Calculations on the band of the scissor of NH2 bonded to Si (one mode per cell) at the reacting site before the step N-H* + SiMe3(NMe2) → N-SiMe3* + HNMe2 on α-cristobalite SiO$_{2}$(101) surface with 4.9 NH$_{2}$/nm² (cell covering 1.6 square nanometres) with rev-vdW-DF2 (remark: not checked against measurements; one of several forms of this termination) yield an IR intensity per cell with the field normal to the surface of 29 km/mol.